According to hybrid DFT (HSE06), UGaBr5 (C2/c) has a calculated direct band gap of 2.60 eV. At the DFT (r2SCAN) level, Zr3HfS6 (C2/m) shows a ⟨q_Bader⟩(Hf) of 2.07 e, a ⟨q_Bader⟩(Zr) of 1.90 e and a ⟨q_Bader⟩(S) of -1.30 e. At the DFT (r2SCAN) level, YLi2SbS4 (Imma) shows an average volume per atom of 20.6 Å³ per atom. At the DFT (r2SCAN) level, Ti2TaZn (P4/mmm) shows a bare conduction-electron plasma energy Ep of 3.92 eV, a smallest principal Drude plasma energy ħω_p of 3.67 eV, a lowest-energy plasmon of 6.88 eV, a solar absorptance of an opaque sample of 39 %, a luminous transmittance of a 10 nm thick film of 20 % and a bandwidth of hyperbolic dispersion of 0.00 eV. According to DFT (r2SCAN), RhMoP (P-62m) has a R at λ = 450 nm of 49 %, a R at λ = 550 nm of 47 %, a R at λ = 633 nm of 58 % and a R at λ = 650 nm of 60 %. At the DFT (r2SCAN) level, Pd3MnLa2Ge4 (P-4m2) (remark: metallic, and in good metals electrons carry most of the heat) shows a ratio of bulk to shear moduli (K/G) of 2.57, a longitudinal sound velocity of 4.50 km s⁻¹, a shear wave velocity of 2.28 km s⁻¹, a Debye sound velocity vD of 2.55 km s⁻¹, a TD of 282 K and a minimum lattice contribution to the thermal conductivity of 0.69 W/m·K. According to DFT (r2SCAN), Mo2VTaB4 (Amm2) has a real part of the dielectric function at 633 nm of -0.65 and an imaginary permittivity ε″ at 633 nm of 20. According to DFT (r2SCAN), VCrNaSe4 (Pm) has a magnetic polarization J of 0.29 T. At the DFT (r2SCAN) level, GaCo3Y2 (P63/mmc) shows a g(EF) of 0.47 per eV per atom. According to DFT (r2SCAN), Sn2Ir2Ba (I4/mmm) has an electron occupation of the 5p subshell per barium atom of 6.0, an occupied Ba 5p band centre relative to EF of -13.19 eV, an electron occupation of the 5d subshell per iridium atom of 8.2, an occupied Ir 5d band centre relative to EF of -2.71 eV, an electron occupation of the 5s subshell per tin atom of 1.5 and an occupied Sn 5s band centre relative to EF of -7.80 eV. According to DFT (r2SCAN), Pt6Ca2Ge3 (P-62m) has a mean Bader atomic volume of calcium of 12.8 Å3, a mean Bader atomic volume of platinum of 21.7 Å3 and a mean Bader atomic volume of germanium of 15.3 Å3. At the DFT (r2SCAN) level, LaMnNiP2 (I-4m2) shows an imaginary part of the interband dielectric function at 0.5 eV of 32, an imaginary part of the interband dielectric function at 0.75 eV of 26, an imaginary part of the interband dielectric function at 1 eV of 21, an imaginary part of the interband dielectric function at 1.25 eV of 18, an imaginary part of the interband dielectric function at 1.5 eV of 17 and an imaginary part of the interband dielectric function at 2 eV of 16.